Calculated properties

At the r²SCAN+rVV10 level, a neutral Cd-on-Zr antisite in ZrCd (P4/nmm, tetragonal) (36-atom host supercell, Cd-rich regime) shows an E_f of 0.0 eV.